Calculated properties

Compound  Case  Functional  Mean distance from C to 4 C neighbours (for the defect's C, 96-site cell, one k-point) [Å]
4H-CSi  complex formed by antisite C on the Si sublattice and vanadium substituting for Si, 4H polytype, 0 charge state, C1 symmetry  PBEsol at r2SCAN's lattice  1.648